DFT results

At the r²SCAN level, LuNb2B4 (Immm) shows a surface energy of the lowest termination of the easiest face at the B-rich limit of 1.07 J/m² and a work function of the lowest termination of the easiest face at the B-rich limit of 3.36 eV.

At the r²SCAN level, Ta8B11 (Imm2) shows a surface energy of the lowest termination of the easiest face at the B-rich limit of 3.23 J/m².

According to r²SCAN, perovskite-type YRh3B (Pm-3m) has a surface energy of the lowest termination of the easiest face at the B-rich limit of 1.52 J/m².

At the r²SCAN level, Rh3SnB (Pm-3m) (rich: B) shows a surface energy of the lowest termination of the easiest face at the B-rich limit of 1.21 J/m² and a work function of the lowest termination of the easiest face where B is richest of 4.71 eV.

At the r²SCAN level, W2B (I4/mcm) shows a surface energy of the lowest termination of the easiest face at the B-rich limit of 2.58 J/m² and a work function of the lowest termination of the easiest face at the B-rich limit of 4.97 eV.

According to r²SCAN, Ta3B2 (P4/mbm) has a surface energy of the lowest termination of the easiest face at the B-rich limit of 3.37 J/m².

According to r²SCAN, TiWB (C2/m) (rich: B) has a surface energy of the lowest termination of the easiest face at the B-rich limit of 2.84 J/m².

At the r²SCAN level, W3B (Cmcm) shows a surface energy of the lowest termination of the easiest face at the B-rich limit of 3.02 J/m² and a work function of the lowest termination of the easiest face at the B-rich limit of 4.82 eV.

According to r²SCAN, ScNbB3 (Cmcm) has a surface energy of the lowest termination of the easiest face at the B-rich limit of 1.09 J/m² and a work function of the lowest termination of the easiest face at the B-rich limit of 2.96 eV.